First-principles data

zinc-blende GaP in F-43m, N on P's site next to interstitial H, charge +1, atom: P with 4 Ga at 2.29 to 2.40 Å, 3.4 Å from the defect
functional: PBEsol ΔSCF on r2SCAN geometries
remark: such values missed their lab check, which had only other elements; one k-point can split like atoms by about 0.3 eV
P 2p binding energy shift with respect to the pristine bulk: 0.46 eV